PBEsol on HSE06 geometries predicts that the model's 12 N atoms bonded to two Si and one H in the amorphous Si3N4 in a stack of Si3N4 on (1-100)-oriented GaN (remark: atoms' shifts narrowly missed their lab check; one small model of the interface; includes this model's interface dipole) has a mean initial-state N 1s binding-energy shift (relative to the mean line inside the GaN) of -1.26 eV, a lowest initial-state N 1s binding-energy shift (relative to the mean line inside the GaN) of -1.77 eV and a highest initial-state N 1s binding-energy shift (relative to the mean line inside the GaN) of -0.42 eV.